magnesium aluminium oxide [Fd-3m, cubic] (spinel structure, in tension along [111], other stresses relaxed) was studied in DFT-r2SCAN (remark: on a k-mesh that may miss the band edges), where its calculated energy gap Eg at tensile strain ε = 0% equals 6.23 eV, its calculated energy gap Eg at tensile strain ε = 1% equals 6.13 eV, its calculated energy gap Eg at tensile strain ε = 2.5% equals 5.97 eV, its calculated energy gap Eg at tensile strain ε = 5% equals 5.66 eV, its calculated energy gap Eg at tensile strain ε = 7.5% equals 5.32 eV and its calculated energy gap Eg at tensile strain ε = 10% equals 4.95 eV.
Within HSE06-D3(BJ)//r2SCAN+rVV10 with a CCSD(T) cluster correction, the etch step (*O)3SiF + H2O(g) → (*O)2SiF(OH) + *OH (H2O breaking the Si-O back bond) on α-quartz SiO2(10-10) with a vicinal silanol density of 7.6 nm⁻² (1.31 nm² cell) (remark: r2SCAN+rVV10 missed its lab check on barriers) is found to have an activation energy from the adsorbed state of 1.83 eV, a TS energy relative to isolated reactants of 1.06 eV and a reverse activation barrier of 1.23 eV.
Within LAK on r2SCAN geometries, an O atom (bonded to 4 In; 3.35 Å from the defect) at interstitial H (charge -1; as a hydroxyl; nearest metals Zn at 2.5 Å, In at 2.6 Å, In at 2.9 Å, In at 2.9 Å and In at 3.0 Å) in amorphous In-Zn mixed oxide with a molar In-to-Zn ratio of 5:1 (remark: such values missed their lab check; a learned potential made the glass; it may ionize in a larger cell; metals trap two of the electrons, and in HSE06 such forms are almost never as stable as charge +1) is found to have a ¹⁷O quadrupole coupling constant (C_Q) of -1.71 MHz.
hydroxylated rutile SnO2(110), with 4.7 terminal OH and 4.7 bridging OH per nm², after replacing 0.8 OH per nm² by Br (1.29 nm² cell) was studied in r2SCAN+rVV10 (remark: sensitive to the slab's thickness), where its HOMO level of the slab's upper half relative to vacuum equals -7.34 eV and its conduction band edge of the slab's upper half on the absolute (vacuum) scale equals -5.39 eV.
Within DFT-r2SCAN, a vacancy of Si next to interstitial F in 4H-SiC [P63mc] (on the hexagonal site of Si, net spin 0 μB at charge +1 and 1 μB at charge 0) (remark: the same atoms are lower as another defect; the spin is unsure; such values missed their lab check) is found to have a relaxation energy in charge state +1, from the equilibrium geometry of charge state 0 of 0.19 eV, a Huang–Rhys factor in charge state +1, starting from the geometry of charge state 0 of 3.1, an effective phonon frequency ħΩ for charge state +1 in the +1/0 configuration coordinate diagram of 43 meV, a relaxation energy in charge state 0, from the equilibrium geometry of charge state +1 of 0.21 eV, a Huang–Rhys factor in charge state 0, starting from the geometry of charge state +1 of 3.4 and an effective phonon frequency ħΩ for charge state 0 in the +1/0 configuration coordinate diagram of 46 meV.
scandium- and phosphorus-doped TiO2 anatase (1 Sc and 1 P in place of titanium in 16 formula units) (lowest arrangement found, stress-free, space group P1, the ideal anatase cell's axes a ≤ b) was studied in DFT (LDA) (remark: not checked against measurements; includes local shifts around the defects), where its average polar shift of Ti in the a direction equals 0.000 angstrom, its average polar displacement of Ti along b equals 0.006 angstrom and its mean polar off-centring of titanium along the c axis equals 0.008 angstrom.
Within harmonic transition-state theory on rev-vdW-DF2, *MoCl4 → *MoCl3 + *Cl on Mo(110) predosed with aluminum to 14.3 atoms nm⁻² (1.12 nm² cell) (remark: this method missed its lab check on clean surfaces' barriers; it may split as it lands; may be too fast, as any rise to the separated fragments isn't counted; further bonds break past the saddle) is found to have a log10(kf/s⁻¹) at 200 °C of 8.5, a log10(kf/s⁻¹) at 300 °C of 9.3 and a log10(kf/s⁻¹) at 400 °C of 9.8.
The Ge–N complex (Ge_Ga–N_i) in α-gallium mononitride (charge +1, C1 but nearly Cs symmetry) was studied in HSE06 at r2SCAN's lattice, where its bond length r(N–N) in the defect center equals 1.329 angstrom.
Within r2SCAN + one-dimensional multiphonon theory with HSE06 coupling, the C–H complex (C_O–H_i) in bixbyite diindium trioxide (net spin 1 μB at charge 0 and 0 μB at charge -1) (remark: one charge is never the lowest (negative U); the carrier changes its orbital on the way; the host also self-traps holes; from an extrapolated curve; other routes probably dominate; such values missed their lab check badly, and real capture can be far faster) is found to have a hole trapping cross-section at room temperature, direct multiphonon mechanism, trap charge -1 before capture of 3.5e-15 cm².
H at the Σ3(111)[1-10] coherent twin boundary in fcc Al (interstitial, 2.89 solute atoms per nm²) was studied in PBEsol + Landauer transport (remark: the same calculation in r2SCAN missed its lab check on pure metals' clean boundaries; the solute hardly binds there; the solute's site lies off the boundary plane; may not be converged), where its segregation-induced change in GB specific resistance equals 0.068 fΩ m², its specific resistance (resistance × area) equals 0.200 fΩ m², its mean electron reflectivity equals 22.7 % and its Landauer–Büttiker conductance per unit area equals 1.138 ×10¹⁵ S/m².
A surface O atom (bonded to O and 3 Hf; 3.6 Å below the adsorbate-free surface's top heavy atom; one of 2 alike) beside reacted XeF2 (split into Xe (with no bond to the surface) and 2 × F (on Hf)) on amorphous HfO2 with a surface fluorine density of 6.7 nm⁻² (coverage 0.84 per nm²) was studied in PBEsol ΔSCF on r2SCAN+rVV10 geometries (remark: its lab check passed, but had no case like this; one small patch, and a learned potential made the glass; the surface is metastable, as it has a lower form; other products may be lower; less sure, as electrons probably drifted into a level that the hole pulls down), where its O 1s binding energy (referenced to the vacuum level of the adsorbate-free surface, calibrated to one measured line) equals 538.60 eV and its ΔEB(O 1s) relative to the substrate line equals 2.82 eV.
the elementary step C2H2* + * → CHC* + H* on Ni2Al3(10-11) with Al termination was studied in rev-vdW-DF2, where its dTS(C-H), breaking bond equals 1.86 angstrom, its magnitude of the TS imaginary frequency with the slab atoms held fixed equals 689 cm^-1, its net adsorbate charge at the transition state from Bader analysis equals -2.82 e and its ΔE_ZPE‡ for the forward reaction equals -0.15 eV.
an extra Co atom in silicon-rich hydrogenated amorphous silicon nitride (SiN:H) with 13% H (mean over cells' lowest sites) was studied in PBEsol on r2SCAN geometries (remark: not checked against measurements; the glass is a bond-switching model; this method may prefer other sites), where its (1+/1-) charge transition level above the VBM equals 0.92 eV.
Na on Al's site in Al7BN8 [Cm] (an ordered alloy, on the 4b site with 4 N neighbours at a mean 1.90 Å, in the growth that favours it most, with chemical potentials relative to the elements of -0.03 eV for Na and -2.23 eV for Al) was studied in r2SCAN with HSE06 band edges + a polaron self-interaction correction (remark: a lower state may be missing; the host itself is unstable; the chemical potentials are unsure; not converged with the cell's size; not checked against measurements), where its defect formation energy ΔHD,q (q = -1, EF = EV) equals 5.65 eV.
HfHCl2 adsorbed on Hf/N-terminated HfN(100) was studied in optB88-vdW//rev-vdW-DF2 (remark: the same calculation in rev-vdW-DF2 missed its lab check), where its energy of formation from Hf(s), HCl(g) and H2(g) equals -5.26 eV.
Within HSE06 on r2SCAN+rVV10 geometries, tetragonal (P42/nmc) Hf0.25Zr0.75O2:Al with Al at a cation-site fraction of 6.25% and compensating V_O at an O-site fraction of 1.56% (stress-free, one quasi-random Zr23Hf7Al2O63 cell) (remark: the same calculation in r2SCAN+rVV10 missed its lab check) is found to have an energy relative to the polar o-phase (Pca2_1) of 9.7 meV per formula unit.